Formula & Case & Theory & Remark & Result \\
\hline
solid Hf(C8H13O3)2(OiPr)2 (C8H13O3 has SMILES CC([O-])=CC(=O)OC(C)(C)C) & molecular crystal, space group C2/c, 2 formula units per primitive cell & r²SCAN-D4//rev-vdW-DF2 & the same calculation in rev-vdW-DF2 missed its lab check on differences between like compounds; melting and decomposition are ignored; this method overstates metal-organics' vapor pressures, on average over tenfold; a very soft mode may overstate the entropy and pressure & vapour pressure at 25 °C expressed as log₁₀(p/Pa) -1.1; vapour pressure at 100 °C expressed as log₁₀(p/Pa) 3.0; vapour pressure at 150 °C expressed as log₁₀(p/Pa) 5.0; vapour pressure at 200 °C expressed as log₁₀(p/Pa) 6.5; sublimation point at 1 Torr 354 K \\
solid Yb(C5H5)3 & molecular crystal, space group P212121, 4 formula units per primitive cell & PBE0-D4//rev-vdW-DF2 & the same calculation in rev-vdW-DF2 missed its lab check on differences between like compounds; melting and decomposition are ignored; this method overstates metal-organics' vapor pressures, on average over tenfold & vapour pressure at 25 °C expressed as log₁₀(p/Pa) -1.7; vapour pressure at 125 °C expressed as log₁₀(p/Pa) 2.6; vapour pressure at 175 °C expressed as log₁₀(p/Pa) 4.0; vapour pressure at 225 °C expressed as log₁₀(p/Pa) 5.1; sublimation point at 1 Torr 384 K \\
solid HgI2 & molecular crystal, space group Cmc21, 2 formula units per primitive cell & PBE0-D4//rev-vdW-DF2 & the same calculation in rev-vdW-DF2 missed its lab check on differences between like compounds; melting and decomposition are ignored & vapour pressure at 25 °C expressed as log₁₀(p/Pa) -3.6; vapour pressure at 100 °C expressed as log₁₀(p/Pa) -0.3; vapour pressure at 150 °C expressed as log₁₀(p/Pa) 1.2; vapour pressure at 200 °C expressed as log₁₀(p/Pa) 2.4; sublimation point at 1 Torr 460 K \\
solid Al(C5H7O3)3 (C5H7O3 has SMILES COC(=O)C=C(C)[O-]) & molecular crystal, space group P-1, Z = 2 in the primitive cell & r²SCAN-D4//rev-vdW-DF2 & the same calculation in rev-vdW-DF2 missed its lab check on differences between like compounds; melting and decomposition are ignored; this method overstates metal-organics' vapor pressures, on average over tenfold; a very soft mode may overstate the entropy and pressure & vapour pressure at 25 °C expressed as log₁₀(p/Pa) -1.9; vapour pressure at 75 °C expressed as log₁₀(p/Pa) 1.4; vapour pressure at 125 °C expressed as log₁₀(p/Pa) 3.8; vapour pressure at 175 °C expressed as log₁₀(p/Pa) 5.6; sublimation point at 1 Torr 363 K \\
crystalline Ti(NO3)4 & molecular crystal, space group P21/c, Z = 4 in the primitive cell & r²SCAN-D4//rev-vdW-DF2 & the same calculation in rev-vdW-DF2 missed its lab check on differences between like compounds; melting and decomposition are ignored & vapour pressure at -50 °C expressed as log₁₀(p/Pa) -1.1; vapour pressure at 0 °C expressed as log₁₀(p/Pa) 2.0; vapour pressure at 25 °C expressed as log₁₀(p/Pa) 3.1; vapour pressure at 50 °C expressed as log₁₀(p/Pa) 4.1; sublimation point at 1 Torr 276 K \\
solid Al3(OMe)3Cl6 & molecular crystal, space group P21/c, Z = 4 in the primitive cell & PBE0-D4//rev-vdW-DF2 & the same calculation in rev-vdW-DF2 missed its lab check on differences between like compounds; melting and decomposition are ignored; this method overstates metal-organics' vapor pressures, on average over tenfold & vapour pressure at 25 °C expressed as log₁₀(p/Pa) -2.2; vapour pressure at 75 °C expressed as log₁₀(p/Pa) 0.6; vapour pressure at 125 °C expressed as log₁₀(p/Pa) 2.7; vapour pressure at 175 °C expressed as log₁₀(p/Pa) 4.3; sublimation point at 1 Torr 383 K \\
solid Si2Br6 & molecular crystal, space group C2/m, 1 formula unit per primitive cell & rev-vdW-DF2 & this method missed its lab check on differences between like compounds; melting and decomposition are ignored; this functional's sublimation energies depend on the pseudopotentials & vapour pressure at 25 °C expressed as log₁₀(p/Pa) -0.1; vapour pressure at 75 °C expressed as log₁₀(p/Pa) 2.0; vapour pressure at 125 °C expressed as log₁₀(p/Pa) 3.5; sublimation point at 1 Torr 353 K \\
solid Cu(C7H11N2)2 (C7H11N2 has SMILES CC([NH-])=CC1=NCCC1) & molecular crystal, space group P-1, 2 formula units per primitive cell & PBE0-D4//rev-vdW-DF2 & the same calculation in rev-vdW-DF2 missed its lab check on differences between like compounds; melting and decomposition are ignored; this method overstates metal-organics' vapor pressures, on average over tenfold & vapour pressure at 25 °C expressed as log₁₀(p/Pa) -3.4; vapour pressure at 125 °C expressed as log₁₀(p/Pa) 2.1; vapour pressure at 175 °C expressed as log₁₀(p/Pa) 3.9; vapour pressure at 225 °C expressed as log₁₀(p/Pa) 5.3; sublimation point at 1 Torr 400 K \\